Computed values

- KIn2ClBr2 (I4/mmm), Sr substituting for K, 1 in 5: r2SCAN meta-GGA lattice parameter a 4.616 Å, lattice constant c 19.84 Å, mean distance between the dopant and its 6 nearest neighbours 2.998 Å, relative change in volume per atom 0.810 %
- Ba3Al2Ge2 (Immm, orthorhombic): r2SCAN meta-GGA lattice parameter a 4.347 Å, unit cell dimension b 5.155 Å, lattice constant c 20.01 Å, mass density 4.527 g/cm^3, avg. NN distance r_NN 2.998 Å, shortest interatomic distance 2.587 Å
- LaNi4Cu (P-6m2, hexagonal), Ag substitutional on Cu, 1 in every 6 substituted: r2SCAN meta-GGA lattice parameter a 5.024 Å, lattice constant c 3.956 Å, mean distance between the dopant and its 6 nearest neighbours 2.537 Å, relative change in volume per atom 1.408 %
- Cs3ScF6 (Fm-3m): HSE06 hybrid DFT lattice parameter a 9.701 Å, mass density 4.057 g/cm^3, avg. NN distance r_NN 2.388 Å, average bond length from Cs to its 6 closest atoms 3.246 Å